Simulation summary

Compound	Space group	Functional	Volume [Å³ per atom]
Li3V2O5	C2/c, no. 15	r2SCAN+U	8